According to r2SCAN, Na2Ag2ThS4 (C2/m) has an electric field gradient Vzz at Na of 0.93 ×10²¹ V/m², an EFG asymmetry parameter η at the Na site of 0.02, an absolute value of the nuclear quadrupole coupling constant of sodium of 2.33 MHz, a highest Na NQR frequency of 1.17 MHz, an electric field gradient Vzz at Ag of -2.67 ×10²¹ V/m² and an EFG asymmetry parameter η at the Ag site of 0.83.
According to r2SCAN+rVV10 shifted to the HSE06 gap, Rb2ZrS4 (Pbca) has a refractive index in the long-wavelength limit of 2.19, an optical dielectric constant of 4.81, an index of refraction n for 589 nm light of 2.35, an optical anisotropy Δn in the long-wavelength limit of 0.144, a birefringence at 589 nm of 0.226 and a reciprocal dispersive power of 7.8.